Computed values

With r²SCAN+SOC, we obtain for trigonal MgPb₅Se₃Te₃ (P3m1) a mean atomic volume of 39.7 Å3/atom. With rev-vdW-DF2, we obtain for orthorhombic Cr₂OTeCl₂ (Pmm2) a mean atomic volume of 22.3 Å3/atom. Calculations on rhombohedral NbRe₃S₄Te₄ (R3m) with PET-MAD-S 1.6 (machine-learned potential) yield a mean atomic volume of 22.1 Å3/atom. Calculations on InPbSi (P63/mmc) (at 1 GPa) with MACE-MPA-0 (machine-learned potential) yield a mean atomic volume of 24.9 Å3/atom.